Computed values

monoclinic Si8 Ta5 Ti3 (Cm, no. 8) was studied in v2-sregTM, where its average DOS within approximately ±0.4 eV of the Fermi level equals 0.508 states/eV per atom.
Within DFT-PBEsol, orthorhombic Ag1 Au2 In1 Mg2 Y3 (Amm2, no. 38) is found to have a lowest optical-branch frequency at the BZ center (negative for an imaginary mode) of 74.47 cm⁻¹.
A thin (110)-oriented layer of Fe1 Pd2 Zn1 (about 8 Å thick, with In for the outermost Zn) was studied in TM, where its maximum local spin moment equals 3.130 μB.
Within DFT-PBEsol, the (1 1 0) surface of tetragonal Mo2 Ta1 W1 (P4/mmm, no. 123) (4.5 Å film) is found to have a surface energy per unit area of 3.18 J/m2.